{"compound": "amorphous 90.5La2O3-9.5ZrO2 (mol%)", "method": "r²SCAN+rVV10", "remark": "a learned potential made the glass; this method failed its lab check; its conductivities tend to be low", "AF thermal conductivity at 100 K [W/(m·K)]": 0.439, "AF thermal conductivity at 150 K [W/(m·K)]": 0.566, "AF thermal conductivity at 200 K [W/(m·K)]": 0.644, "AF thermal conductivity at 250 K [W/(m·K)]": 0.692, "AF thermal conductivity at 400 K [W/(m·K)]": 0.758, "AF thermal conductivity at 500 K [W/(m·K)]": 0.776}
{"compound": "amorphous Ti51Mg49 oxide", "method": "r²SCAN+rVV10", "remark": "a learned potential made the glass; this method failed its lab check; its conductivities tend to be low", "AF thermal conductivity at 100 K [W/(m·K)]": 0.584, "AF thermal conductivity at 150 K [W/(m·K)]": 0.879, "AF thermal conductivity at 200 K [W/(m·K)]": 1.09, "AF thermal conductivity at 250 K [W/(m·K)]": 1.24, "AF thermal conductivity at 400 K [W/(m·K)]": 1.47, "AF thermal conductivity at 500 K [W/(m·K)]": 1.54}
{"compound": "amorphous 39.5SnO2-16.3Ga2O3-30.2ZnO-14SiO2 (mol%)", "method": "r²SCAN+rVV10", "remark": "a learned potential made the glass; this method failed its lab check; its conductivities tend to be low", "AF thermal conductivity at 600 K [W/(m·K)]": 0.853}
{"compound": "amorphous 21.2Al2O3-42.4HfO2-36.4ZrO2 (mol%)", "method": "r²SCAN+rVV10", "remark": "a learned potential made the glass; this method failed its lab check; its conductivities tend to be low", "AF thermal conductivity at 100 K [W/(m·K)]": 0.396, "AF thermal conductivity at 150 K [W/(m·K)]": 0.583, "AF thermal conductivity at 200 K [W/(m·K)]": 0.729, "AF thermal conductivity at 250 K [W/(m·K)]": 0.837, "AF thermal conductivity at 400 K [W/(m·K)]": 1.02, "AF thermal conductivity at 500 K [W/(m·K)]": 1.07}
{"compound": "amorphous Ge50Se31Te19", "method": "r²SCAN+rVV10", "remark": "a learned potential made the glass; this method failed its lab check; its conductivities tend to be low", "AF thermal conductivity at 600 K [W/(m·K)]": 0.193}
{"compound": "amorphous 62.2ZnO-26.7GeO2-11.1In2O3 (mol%)", "method": "r²SCAN+rVV10", "remark": "a learned potential made the glass; this method failed its lab check; its conductivities tend to be low", "AF thermal conductivity at 600 K [W/(m·K)]": 0.768}
{"compound": "amorphous Hf59Zr41 oxynitride with 39% N", "method": "r²SCAN+rVV10", "remark": "a learned potential made the glass; this method failed its lab check; its conductivities tend to be low", "AF thermal conductivity at 100 K [W/(m·K)]": 0.410, "AF thermal conductivity at 150 K [W/(m·K)]": 0.569, "AF thermal conductivity at 200 K [W/(m·K)]": 0.689, "AF thermal conductivity at 250 K [W/(m·K)]": 0.777, "AF thermal conductivity at 400 K [W/(m·K)]": 0.918, "AF thermal conductivity at 500 K [W/(m·K)]": 0.962}
{"compound": "amorphous Al65P24B11 oxide", "method": "r²SCAN+rVV10", "remark": "a learned potential made the glass; this method failed its lab check; its conductivities tend to be low", "AF thermal conductivity at 100 K [W/(m·K)]": 0.447, "AF thermal conductivity at 150 K [W/(m·K)]": 0.651, "AF thermal conductivity at 200 K [W/(m·K)]": 0.802, "AF thermal conductivity at 250 K [W/(m·K)]": 0.912, "AF thermal conductivity at 400 K [W/(m·K)]": 1.10, "AF thermal conductivity at 500 K [W/(m·K)]": 1.17}
{"compound": "amorphous Si58Al42 oxynitride with 47% N", "method": "r²SCAN+rVV10", "remark": "a learned potential made the glass; this method failed its lab check; its conductivities tend to be low", "AF thermal conductivity at 100 K [W/(m·K)]": 0.507, "AF thermal conductivity at 150 K [W/(m·K)]": 0.804, "AF thermal conductivity at 200 K [W/(m·K)]": 1.03, "AF thermal conductivity at 250 K [W/(m·K)]": 1.20, "AF thermal conductivity at 400 K [W/(m·K)]": 1.49, "AF thermal conductivity at 500 K [W/(m·K)]": 1.58}
{"compound": "an amorphous solid of 20.0% As, 80.0% Se by atoms", "method": "r²SCAN+rVV10", "remark": "a learned potential made the glass; this method failed its lab check; its conductivities tend to be low", "AF thermal conductivity at 100 K [W/(m·K)]": 0.126, "AF thermal conductivity at 150 K [W/(m·K)]": 0.133, "AF thermal conductivity at 200 K [W/(m·K)]": 0.136, "AF thermal conductivity at 250 K [W/(m·K)]": 0.137, "AF thermal conductivity at 400 K [W/(m·K)]": 0.139, "AF thermal conductivity at 500 K [W/(m·K)]": 0.140}
{"compound": "amorphous 64SiO2-36BaO (mol%)", "method": "r²SCAN+rVV10", "remark": "a learned potential made the glass; this method failed its lab check; its conductivities tend to be low", "AF thermal conductivity at 600 K [W/(m·K)]": 0.629}
{"compound": "amorphous Si17Se83", "method": "r²SCAN+rVV10", "remark": "a learned potential made the glass; this method failed its lab check; its conductivities tend to be low", "AF thermal conductivity at 600 K [W/(m·K)]": 0.128}
{"compound": "amorphous 39.1Ta2O5-43.8HfO2-17.2Al2O3 (mol%)", "method": "r²SCAN+rVV10", "remark": "a learned potential made the glass; this method failed its lab check; its conductivities tend to be low", "AF thermal conductivity at 600 K [W/(m·K)]": 0.912}
{"compound": "amorphous Si15Ge12Te38Se35", "method": "r²SCAN+rVV10", "remark": "a learned potential made the glass; this method failed its lab check; its conductivities tend to be low", "AF thermal conductivity at 600 K [W/(m·K)]": 0.127}
{"compound": "amorphous 38.7Si3N4–61.3AlN (mol%)", "method": "r²SCAN+rVV10", "remark": "a learned potential made the glass; this method failed its lab check; its conductivities tend to be low", "AF thermal conductivity at 100 K [W/(m·K)]": 0.520, "AF thermal conductivity at 150 K [W/(m·K)]": 0.855, "AF thermal conductivity at 200 K [W/(m·K)]": 1.12, "AF thermal conductivity at 250 K [W/(m·K)]": 1.31, "AF thermal conductivity at 400 K [W/(m·K)]": 1.65, "AF thermal conductivity at 500 K [W/(m·K)]": 1.77}
{"compound": "amorphous Al48Ge40Zr12 oxide", "method": "r²SCAN+rVV10", "remark": "a learned potential made the glass; this method failed its lab check; its conductivities tend to be low", "AF thermal conductivity at 100 K [W/(m·K)]": 0.443, "AF thermal conductivity at 150 K [W/(m·K)]": 0.641, "AF thermal conductivity at 200 K [W/(m·K)]": 0.785, "AF thermal conductivity at 250 K [W/(m·K)]": 0.891, "AF thermal conductivity at 400 K [W/(m·K)]": 1.07, "AF thermal conductivity at 500 K [W/(m·K)]": 1.13}
{"compound": "amorphous Al84La8Si8 oxide", "method": "r²SCAN+rVV10", "remark": "a learned potential made the glass; this method failed its lab check; its conductivities tend to be low", "AF thermal conductivity at 100 K [W/(m·K)]": 0.487, "AF thermal conductivity at 150 K [W/(m·K)]": 0.766, "AF thermal conductivity at 200 K [W/(m·K)]": 0.980, "AF thermal conductivity at 250 K [W/(m·K)]": 1.14, "AF thermal conductivity at 400 K [W/(m·K)]": 1.41, "AF thermal conductivity at 500 K [W/(m·K)]": 1.49}
{"compound": "amorphous 78.6Ta2O5-21.4SiO2 (mol%)", "method": "r²SCAN+rVV10", "remark": "a learned potential made the glass; this method failed its lab check; its conductivities tend to be low", "AF thermal conductivity at 100 K [W/(m·K)]": 0.351, "AF thermal conductivity at 150 K [W/(m·K)]": 0.463, "AF thermal conductivity at 200 K [W/(m·K)]": 0.541, "AF thermal conductivity at 250 K [W/(m·K)]": 0.598, "AF thermal conductivity at 400 K [W/(m·K)]": 0.700, "AF thermal conductivity at 500 K [W/(m·K)]": 0.735}
{"compound": "amorphous 83SiO2-10.5P2O5-6.4Li2O (mol%)", "method": "r²SCAN+rVV10", "remark": "a learned potential made the glass; this method failed its lab check; its conductivities tend to be low", "AF thermal conductivity at 600 K [W/(m·K)]": 1.00}
{"compound": "amorphous 45.5SiO2-19.8Al2O3-34.7HfO2 (mol%)", "method": "r²SCAN+rVV10", "remark": "a learned potential made the glass; this method failed its lab check; its conductivities tend to be low", "AF thermal conductivity at 600 K [W/(m·K)]": 0.953}
{"compound": "amorphous 42.1Al2O3-23.1Y2O3-34.7SiO2 (mol%)", "method": "r²SCAN+rVV10", "remark": "a learned potential made the glass; this method failed its lab check; its conductivities tend to be low", "AF thermal conductivity at 600 K [W/(m·K)]": 1.14}
{"compound": "amorphous 84SiO2-16SrO (mol%)", "method": "r²SCAN+rVV10", "remark": "a learned potential made the glass; this method failed its lab check; its conductivities tend to be low", "AF thermal conductivity at 600 K [W/(m·K)]": 0.905}
{"compound": "amorphous Hf0.53Al0.47O1.284N0.321", "method": "r²SCAN+rVV10", "remark": "a learned potential made the glass; this method failed its lab check; its conductivities tend to be low", "AF thermal conductivity at 600 K [W/(m·K)]": 1.04}
{"compound": "amorphous Si71P15Mg14 oxide", "method": "r²SCAN+rVV10", "remark": "a learned potential made the glass; this method failed its lab check; its conductivities tend to be low", "AF thermal conductivity at 600 K [W/(m·K)]": 1.10}
{"compound": "amorphous 82.4HfO2-13.5Al2O3-4.1Ta2O5 (mol%)", "method": "r²SCAN+rVV10", "remark": "a learned potential made the glass; this method failed its lab check; its conductivities tend to be low", "AF thermal conductivity at 100 K [W/(m·K)]": 0.386, "AF thermal conductivity at 150 K [W/(m·K)]": 0.540, "AF thermal conductivity at 200 K [W/(m·K)]": 0.661, "AF thermal conductivity at 250 K [W/(m·K)]": 0.751, "AF thermal conductivity at 400 K [W/(m·K)]": 0.901, "AF thermal conductivity at 500 K [W/(m·K)]": 0.949}
{"compound": "amorphous 28.2La2O3-35.9HfO2-35.9SrO (mol%)", "method": "r²SCAN+rVV10", "remark": "a learned potential made the glass; this method failed its lab check; its conductivities tend to be low", "AF thermal conductivity at 600 K [W/(m·K)]": 0.777}
{"compound": "amorphous 43.7Al2O3-41.3CaO-15.1P2O5 (mol%)", "method": "r²SCAN+rVV10", "remark": "a learned potential made the glass; this method failed its lab check; its conductivities tend to be low", "AF thermal conductivity at 100 K [W/(m·K)]": 0.472, "AF thermal conductivity at 150 K [W/(m·K)]": 0.665, "AF thermal conductivity at 200 K [W/(m·K)]": 0.797, "AF thermal conductivity at 250 K [W/(m·K)]": 0.889, "AF thermal conductivity at 400 K [W/(m·K)]": 1.04, "AF thermal conductivity at 500 K [W/(m·K)]": 1.09}
{"compound": "amorphous 34.2Al2O3-65.8HfO2 (mol%)", "method": "r²SCAN+rVV10", "remark": "a learned potential made the glass; this method failed its lab check; its conductivities tend to be low", "AF thermal conductivity at 100 K [W/(m·K)]": 0.371, "AF thermal conductivity at 150 K [W/(m·K)]": 0.550, "AF thermal conductivity at 200 K [W/(m·K)]": 0.695, "AF thermal conductivity at 250 K [W/(m·K)]": 0.806, "AF thermal conductivity at 400 K [W/(m·K)]": 0.996, "AF thermal conductivity at 500 K [W/(m·K)]": 1.06}
{"compound": "amorphous 84HfO2-10.5La2O3-5.5SiO2 (mol%)", "method": "r²SCAN+rVV10", "remark": "a learned potential made the glass; this method failed its lab check; its conductivities tend to be low", "AF thermal conductivity at 600 K [W/(m·K)]": 0.935}
{"compound": "amorphous Ge34Sb13Se30Te23", "method": "r²SCAN+rVV10", "remark": "a learned potential made the glass; this method failed its lab check; its conductivities tend to be low", "AF thermal conductivity at 600 K [W/(m·K)]": 0.158}
{"compound": "amorphous Si89Zr11 oxynitride with 20% N", "method": "r²SCAN+rVV10", "remark": "a learned potential made the glass; this method failed its lab check; its conductivities tend to be low", "AF thermal conductivity at 600 K [W/(m·K)]": 1.09}
{"compound": "amorphous 37.9In2O3-62.1SnO2 (mol%)", "method": "r²SCAN+rVV10", "remark": "a learned potential made the glass; this method failed its lab check; its conductivities tend to be low", "AF thermal conductivity at 600 K [W/(m·K)]": 0.899}